Computed values

transition-state theory on r2SCAN+rVV10 gives the reaction Si2H6(g) + H* → Si2H5* + H2(g) (exchange with a surface group; the molecule's Si atom gives one of its own H atoms to the leaving group, and takes the surface's) at a surface Sn atom next to Ge on hydrogen-terminated Ge(001)-2×1 surface (2.56 nm² cell) (remark: not checked against measurements) a log10 of the rate of crossing the barrier in s⁻¹ (from the gas at 1 Torr, per free site, 300 °C) of -12.6, a log10 of the rate of crossing the barrier in s⁻¹ (from the gas at 1 Torr, per free site, 400 °C) of -10.1, a log10 of the rate of crossing the barrier in s⁻¹ (from the gas at 1 Torr, per free site, 500 °C) of -8.3, a log10 of the rate constant of crossing the barrier in s⁻¹ (from the adsorbed state, 300 °C) of -4.5, a log10 of the rate constant of crossing the barrier in s⁻¹ (from the adsorbed state, 400 °C) of -1.8 and a log10 of the rate constant of crossing the barrier in s⁻¹ (from the adsorbed state, 500 °C) of 0.3.